First-principles data

According to HSE06, Na2CuSbS4 [Pmm2] has a maximum spin magnetic moment on a single atom of 0.494 μB.
According to PBEsol, TaAg3Al2 [P6_3/mmc] has a formation enthalpy of 0.1 eV atom⁻¹.